Compound, Space group, Functional, Volume [Å³/atom]
cubic In4Sb3N, "P-43m, no. 215", PBEsol, 29
CuAu2AsSe4, I-42m, TM, 24
orthorhombic WAu, "Cmme, no. 67", PET-MAD-S 1.6 (machine-learned potential), 17
MgHgZn3S3Te2, Cm, HSE06, 25